First-principles data

HSE06@PBE run on Cd3 Mg1 S2 Se2 (space group Cm), -3% biaxial (001) strain at constant perpendicular cell length finished: computed direct gap E_g,dir = 2.029 eV
rev-vdW-DF2 run on CdPbO2 (space group P4mm), at 1.5 GPa finished: computed direct gap E_g,dir = 1.468 eV
DFT-r2SCAN run on antifluorite Mg2Sn (space group Fm-3m) finished: computed direct gap E_g,dir = 2.018 eV [expt.: smallest direct gap = 1.2 eV]
DFT-PBEsol run on C6 Si5 Ti1 (space group P3m1), uniaxially strained by +0.5% along [11-20] finished: computed direct gap E_g,dir = 1.382 eV